First-principles data

a free-standing (101) film of 7 cation layers cut from monoclinic (P21/c) Hf0.5Zr0.5O2, Hf and Zr in alternate planes, bare
functional: r2SCAN+rVV10
remark: not checked against measurements; the k-mesh can miss a band edge
ionisation energy (mean of both faces): 6.45 eV
electron affinity (mean of both faces): 1.96 eV
calculated band gap (counting any surface states): 4.49 eV

a free-standing (001) film of 6 cation layers cut from polar orthorhombic (Pca21) HfO2, polar axis c, 1×2 cell, with 2 × (OH⁻ added on the positive face and H⁺ added on the negative face), doped with 1 Al for Hf and 1 interstitial H per 52 Å² cell, dopants in the outermost cation layer at the polarization's positive face
functional: one-shot HSE06 on r2SCAN+rVV10 orbitals and geometries
remark: not checked against measurements; sensitive to the arrangement of H; the k-mesh can miss a band edge
ionisation energy (polarization's positive face): 7.41 eV
ionisation energy (polarization's negative face): 6.63 eV
electron affinity (polarization's positive face): 2.09 eV
electron affinity (polarization's negative face): 1.32 eV
calculated band gap (counting any surface states): 5.32 eV

unsupported (101) thin film of polar orthorhombic HfO2 (space group Pmn21) with a thickness of 6 metal-atom layers, indexed on a 3.4 × 5.1 × 3.8 Å cell, with 1 × (F⁻ added on the positive face and O replaced by F on the negative face) per 26 Å² cell
functional: r2SCAN+rVV10
remark: not checked against measurements; it may have no barrier to the lower form; only metastable; the k-mesh can miss a band edge
ionisation energy (polarization's positive face): 6.93 eV
ionisation energy (polarization's negative face): 6.90 eV
electron affinity (polarization's positive face): 3.26 eV
electron affinity (polarization's negative face): 3.23 eV
calculated band gap (counting any surface states): 3.67 eV

vacuum-separated ZrO2 (001) slab containing 6 cation planes and constructed from the non-centrosymmetric orthorhombic structure (space group Pca2_1), polar axis c, with 4 H2O taken up on each face and 1 × (H⁺ taken off on the positive face and H⁺ added on the negative face) per 27 Å² cell
functional: one-shot HSE06 on r2SCAN+rVV10 orbitals and geometries
remark: not checked against measurements; some molecules are loosely bound and turn easily; sensitive to the arrangement of H; the k-mesh can miss a band edge
ionisation energy (polarization's positive face): 7.33 eV
ionisation energy (polarization's negative face): 7.56 eV
electron affinity (polarization's positive face): 1.68 eV
electron affinity (polarization's negative face): 1.90 eV
calculated band gap (counting any surface states): 5.66 eV

freestanding (01-12)-oriented α-Al2O3 (corundum structure, R-3c) film 8 cation layers thick, indexed on a 4.8 × 4.8 × 13.0 Å cell, in-plane lattice relaxed, with areas as cut, bare
functional: one-shot HSE06 on r2SCAN+rVV10 orbitals and geometries
remark: not checked against measurements; the k-mesh can miss a band edge
ionisation energy (mean of both faces): 7.47 eV
electron affinity (mean of both faces): 1.61 eV
calculated band gap (counting any surface states): 5.86 eV

substrate-free (001) film of beta-Ga2O3 (C2/m) made up of 6 cationic layers, indexed on a 12.2 × 3.0 × 5.8 Å cell, 2×1 cell, with 1 × (O added as a peroxide) on each face per 37 Å² cell
functional: r2SCAN+rVV10
remark: the same calculation in HSE06 missed its lab check; the k-mesh can miss a band edge
ionisation energy (from the bulk band edge, mean of both faces): 7.91 eV